Calculated properties

Calculations on Ca₂Au₂Pb (P4/mbm) with r²SCAN yield a density of states at the Fermi energy of 0.37 per eV per atom.